Simulation summary

formula, space group, system, method, result
Pb4SnSe2Te3, No. 44, -, HSE06, a 4.477 Å; cell parameter along the b axis 6.383 Å; c-axis lattice parameter 22.46 Å; volumetric mass density 7.700 g cm⁻³; mean nearest-neighbour distance 3.113 Å; minimum interatomic distance 3.013 Å
Sc2ZrO, No. 194, "(10-10) surface, thickness t = 13.6 Å", r2SCAN, surface energy σ 1.7 J m-2
BeTlCl3, No. 12, -, PET-OMat-S (machine-learned potential), Voigt–Reuss–Hill shear modulus 3.29 GPa; isotropic Young's modulus in the Voigt–Reuss–Hill (VRH) scheme 8.47 GPa; Poisson's ratio νH in the Hill approximation 0.289; polycrystalline P-wave velocity 1.700 km/s; polycrystalline transverse sound velocity 0.926 km/s; elastic Debye temperature θD 101.6 K
Cd3ZnS4, No. 156, "neutral S vacancy (VS) (site 2 of 8), calculated in a cell of 48 atoms", r2SCAN, average outward breathing displacement of the defect's nearest neighbours -0.470 Å; displacement d_max of the most displaced host atom 0.642 Å
Ca2Cu3InSn4, No. 115, -, r2SCAN, mean atomic volume 22 Å³/atom
HfCu4Zn4, No. 139, "(100) surface, thickness t = 8.4 Å", r2SCAN, surface energy σ 1.6 J m-2
YPt4GaAl2, No. 166, "neutral Al-on-Ga antisite (AlGa), vs. pure elements, 32 atoms/cell", PBEsol, defect formation enthalpy ΔHf -0.9 eV
Bi2CuO4, I4/mmm, "(100) surface, 7.8 Å film", LDA, DOS near EF (about ±0.2 eV) 0.461 states/eV per atom
Ta3Mo8, No. 12, -, optPBE-vdW, DOS near EF (about ±0.4 eV) 0.512 states/eV per atom
Ba2ZnAsBi, P21/m, -, HSE06, volumetric mass density 5.681 g cm⁻³; mean nearest-neighbour distance 2.782 Å; a 8.000 Å; cell parameter along the b axis 4.705 Å; c-axis lattice parameter 10.12 Å; cell angle beta (conventional cell) 106.7 °
Ag2PbBr4, C2/m, "Cl substituting for Br (2-fold site), 1 in 16", HSE06, calculated largest spacing between adjacent energy levels near the Fermi level 3.472 eV; calculated energy of the lowest unoccupied state relative to the highest occupied state 3.472 eV
TiTaW14, No. 65, "neutral W vacancy (VW) (site 3 of 6), vs. pure elements, 32 atoms/cell", r2SCAN, defect formation enthalpy ΔHf 3.8 eV